Computed values

Calculations on the recoil ejection of SiF from the surface of H-capped Si(110) (one H per first-layer Si) functionalized with 0.8 F per nm² by displacement of H (individual trajectory after a 10.1 eV surface-normal kick toward the vacuum on SiF as a whole, linked to the slab by 3 Si–Si bonds, its Si located 1.31 Å below the uppermost atom, 1.25 nm² cell at 0 K) with r2SCAN molecular dynamics yield a greatest atomic displacement in the substrate at the instant the recoiling SiF escapes of 0.54 Å.